Computed values

Within r2SCAN, rhombohedral Al1 Li1 O6 Pb2 [R3] is found to have a mass density of 7.890 g/cm3, an average nearest-neighbor distance of 1.971 Å, a unit cell dimension a of 5.293 Å, a lattice parameter c of 14.16 Å and an avg. NN distance at the Al site (6 neighbors) of 1.925 Å.